{"formula": "2H-MoS₂", "sg": "P6₃/mmc", "case": "S-site Cl neighboring S-site N, 2H, expt. lattice constants, q = -1, Cs defect symmetry", "xc": "DFT (r2SCAN)", "interatomic distance d_N–Mo from the defect N, averaged over 3 adjacent Mo atoms [angstrom]": 1.985, "total spin moment m_spin [μB]": 1}